Task: estimate the r²SCAN result for Mo2LiBO8 (Pc).
Answer: density 3.93 g/cm³, energy above competing phases 36 meV/atom and cohesive energy 5.69 eV/atom